{"compound": "amorphous InGaZnO4 of low density (5.53 g/cm³)", "system": "O atom (bonded to 1 In, 1 Ga and 2 Zn; 3.54 Å from the defect) at interstitial H (charge -1; as a hydroxyl; nearest metals Zn at 2.6 Å, In at 2.8 Å, Ga at 2.9 Å, Ga at 2.9 Å and In at 3.1 Å)", "method": "r2SCAN", "remark": "not checked against measurements; a learned potential made the glass; it may ionize in a larger cell; metals trap two of the electrons, and in HSE06 such forms are almost never as stable as charge +1; without the cell's charged background, about 0.2 eV higher per unit of positive charge; with the core hole its sign may differ", "O 1s binding energy shift without final-state effects, relative to the O average in the defect-free film [eV]": 0.18, "initial-state O 1s core-level shift (CLS) from the same atom's binding energy in the pristine structure [eV]": 0.04}